Relaxed structures from a DFT study of one CH4 molecule on free-standing graphene with a six-atom hole (one ring)

They can include metastable forms, forms that only their symmetry keeps from distorting, and reference structures, such as a clean host or a free molecule. Many lattices were held, and may come from another functional. Learned potentials proposed many of the starting structures, and made any amorphous part.

A sheet (67 C and 4 H atoms), relaxed in r2SCAN+rVV10:
71
Lattice="14.7365 0 0 -7.3683 12.7622 0 0 0 14" pbc="T T F"
C 3.801 0.804 4.812
C 6.261 0.799 4.808
C 8.708 0.799 4.804
C 11.169 0.804 4.801
C 5.035 1.514 4.81
C 7.485 1.508 4.808
C 9.934 1.514 4.805
C 2.649 1.553 4.812
C 12.321 1.552 4.806
C 2.576 2.924 4.81
C 5.031 2.928 4.808
C 7.485 2.93 4.809
C 9.939 2.928 4.81
C 12.393 2.924 4.81
C 0.117 3.015 4.811
C -1.108 3.638 4.811
C 1.341 3.638 4.809
C 3.809 3.639 4.807
C 6.261 3.638 4.808
C 8.708 3.638 4.81
C 11.161 3.638 4.811
C -1.11 5.062 4.81
C 1.343 5.062 4.804
C 3.802 5.058 4.801
C 6.26 5.052 4.804
C 8.71 5.052 4.81
C 11.167 5.058 4.812
C -2.343 5.766 4.811
C 0.116 5.765 4.805
C 2.575 5.766 4.798
C 5.028 5.763 4.798
C 7.485 5.757 4.806
C 9.941 5.763 4.812
C -2.34 7.18 4.81
C 0.116 7.186 4.801
C 2.573 7.18 4.788
C 5.025 7.177 4.788
C 7.484 7.178 4.802
C 9.944 7.177 4.811
C -3.566 7.885 4.811
C -1.109 7.891 4.805
C 1.341 7.891 4.791
C 3.799 7.886 4.777
C 6.258 7.881 4.792
C 8.711 7.881 4.807
C -3.56 9.305 4.811
C -1.107 9.305 4.804
C 1.34 9.305 4.787
C 3.792 9.304 4.768
C 6.26 9.305 4.786
C 8.708 9.305 4.805
C 7.484 9.928 4.796
C -4.792 10.019 4.81
C -2.338 10.015 4.809
C 0.116 10.013 4.797
C 2.57 10.015 4.775
C 5.024 10.019 4.774
C -4.719 11.391 4.811
C -2.333 11.429 4.809
C 0.116 11.435 4.8
C 2.566 11.429 4.786
C 4.952 11.39 4.784
C -3.568 12.139 4.811
C -1.107 12.144 4.806
C 1.34 12.144 4.797
C 3.8 12.139 4.79
H 3.293 8.481 7.768
H 4.798 9.43 7.816
H 3.225 10.26 7.753
C 3.759 9.392 8.143
H 3.719 9.399 9.232

A sheet (67 C and 4 H atoms), relaxed in r2SCAN+rVV10:
71
Lattice="14.7365 0 0 -7.3683 12.7622 0 0 0 14" pbc="T T F"
H 6.474 12.735 6.122
C 3.676 0.711 6.999
C 6.12 0.71 6.999
C 8.545 0.708 6.999
C 10.956 0.707 6.999
C 12.235 1.248 7
C 4.906 1.431 6.999
C 7.337 1.423 6.999
C 9.763 1.425 6.999
C 2.553 1.489 6.999
H 0.109 1.776 6.999
C 12.316 2.689 7
C 7.36 2.848 6.999
C 9.815 2.825 6.999
C 0.043 2.856 7
C 2.476 2.857 6.999
C 4.915 2.851 6.999
C -1.197 3.476 7
C 11.084 3.461 7
C 1.235 3.568 6.999
C 3.704 3.575 6.999
C 6.144 3.565 6.999
C 8.589 3.551 6.999
C -1.215 4.913 7
C 11.077 4.903 7
C 1.244 4.981 7
C 3.7 4.998 6.999
C 6.148 4.984 6.999
C 8.597 4.962 6.999
C -2.443 5.628 7
C 9.85 5.636 7
C 0.003 5.652 7
C 2.475 5.706 6.999
C 4.922 5.71 6.999
C 7.374 5.685 6.999
C -2.447 7.053 7
C 0.003 7.078 7
C 2.478 7.125 7
C 4.923 7.133 7
C 7.373 7.112 7
C 9.847 7.056 7
C -3.667 7.768 7
C -1.222 7.779 7
C 1.226 7.801 7
C 6.15 7.843 7
C 8.617 7.781 7
C 3.704 7.857 7
C -3.667 9.195 7
C -1.226 9.197 7
C 1.217 9.211 7
C 8.621 9.204 7
C 3.708 9.297 7
C 6.155 9.289 7
C 7.406 9.84 7
C -4.88 9.922 7
C -2.454 9.911 7
C -0.011 9.914 7
C 2.441 9.936 7
C 4.935 10.072 7
C -4.88 11.312 7
C -2.468 11.33 6.999
C -0.035 11.34 6.999
C 2.39 11.337 6.999
C 4.857 11.507 7
H -5.83 11.839 6.999
C -3.697 12.031 6.999
C -1.251 12.051 6.999
C 1.174 12.054 6.999
C 3.583 12.054 6.999
C 5.816 12.746 7
H 6.474 12.735 7.878

A sheet (67 C and 4 H atoms), relaxed in r2SCAN+rVV10:
71
Lattice="14.7365 0 0 -7.3683 12.7622 0 0 0 14" pbc="T T F"
C 2.54 1.467 5.647
C 12.211 1.466 5.646
C 0.008 2.929 5.647
C 7.375 9.841 5.646
C -4.829 11.304 5.648
C 4.842 11.304 5.645
C 3.691 0.718 5.653
C 6.152 0.712 5.661
C 8.599 0.712 5.66
C 11.059 0.717 5.651
C 4.925 1.427 5.659
C 7.375 1.421 5.662
C 9.825 1.427 5.658
C 2.467 2.838 5.653
C 4.921 2.841 5.66
C 7.375 2.843 5.662
C 9.829 2.841 5.66
C 12.284 2.837 5.652
C -1.217 3.551 5.652
C 1.231 3.552 5.652
C 3.7 3.552 5.659
C 6.152 3.552 5.662
C 8.599 3.552 5.662
C 11.051 3.552 5.658
C -1.219 4.975 5.659
C 1.234 4.976 5.659
C 3.693 4.971 5.661
C 6.15 4.965 5.662
C 8.6 4.965 5.662
C 11.058 4.971 5.661
C -2.452 5.679 5.661
C 0.007 5.679 5.66
C 2.466 5.68 5.661
C 4.919 5.677 5.662
C 7.375 5.671 5.662
C 9.832 5.676 5.662
C -2.45 7.093 5.662
C 0.007 7.1 5.663
C 2.464 7.094 5.662
C 4.916 7.09 5.66
C 7.375 7.091 5.66
C 9.834 7.09 5.661
C -3.675 7.799 5.661
C -1.218 7.805 5.663
C 1.232 7.805 5.662
C 3.689 7.799 5.66
C 6.149 7.795 5.658
C 8.602 7.795 5.658
C -3.669 9.218 5.659
C -1.216 9.218 5.663
C 1.23 9.218 5.662
C 3.683 9.218 5.657
C 6.151 9.219 5.651
C 8.599 9.218 5.652
C -4.901 9.932 5.653
C -2.447 9.929 5.661
C 0.007 9.927 5.662
C 2.461 9.929 5.659
C 4.915 9.933 5.651
C -2.443 11.342 5.659
C 0.007 11.349 5.662
C 2.456 11.343 5.657
C -3.678 12.053 5.653
C -1.217 12.058 5.661
C 1.23 12.058 5.66
C 3.691 12.052 5.651
H 0.017 0.011 6.894
C 0.007 0 7.984
H -0.494 0.897 8.35
H 6.841 11.877 8.332
H -6.336 12.74 8.355

A sheet (67 C and 4 H atoms), relaxed in r2SCAN+rVV10:
71
Lattice="14.7365 0 0 -7.3683 12.7622 0 0 0 14" pbc="T T F"
C 3.687 0.701 5.46
C 6.148 0.696 5.47
C 8.595 0.696 5.47
C 11.055 0.701 5.461
C 2.536 1.45 5.45
C 4.922 1.411 5.466
C 7.371 1.405 5.47
C 9.821 1.411 5.466
C 12.207 1.449 5.454
C 2.463 2.821 5.455
C 4.918 2.825 5.466
C 7.372 2.827 5.47
C 9.825 2.825 5.468
C 12.28 2.821 5.458
C 0.004 2.912 5.451
C -1.221 3.535 5.458
C 1.227 3.535 5.456
C 3.696 3.535 5.463
C 6.148 3.535 5.47
C 8.595 3.535 5.471
C 11.047 3.535 5.466
C 6.147 4.949 5.471
C 8.597 4.949 5.472
C -1.223 4.959 5.466
C 1.23 4.959 5.464
C 3.689 4.955 5.467
C 11.054 4.955 5.47
C -2.456 5.663 5.47
C 0.003 5.662 5.467
C 2.462 5.663 5.468
C 4.915 5.66 5.471
C 7.371 5.654 5.473
C 9.828 5.66 5.473
C -2.454 7.077 5.473
C 0.003 7.083 5.472
C 2.46 7.077 5.471
C 4.913 7.074 5.472
C 7.371 7.075 5.474
C 9.831 7.074 5.474
C -3.679 7.782 5.475
C -1.222 7.788 5.474
C 1.228 7.788 5.473
C 3.685 7.782 5.472
C 6.145 7.778 5.473
C 8.598 7.778 5.474
C -3.673 9.202 5.474
C -1.22 9.202 5.475
C 1.226 9.202 5.474
C 3.679 9.201 5.471
C 6.147 9.202 5.47
C 8.595 9.202 5.471
C 7.371 9.825 5.468
C -4.905 9.916 5.471
C -2.451 9.912 5.474
C 0.003 9.91 5.474
C 2.457 9.912 5.472
C 4.911 9.916 5.468
C -4.833 11.288 5.465
C -2.447 11.326 5.472
C 0.003 11.332 5.473
C 2.453 11.326 5.47
C 4.838 11.287 5.463
C -3.681 12.036 5.465
C -1.22 12.041 5.472
C 1.226 12.041 5.471
C 3.687 12.036 5.464
H 7.239 12.648 6.84
C 0.058 0.219 7.861
H 1.08 0.592 7.936
H 14.097 1.018 8.113
H 7.29 12.147 8.55
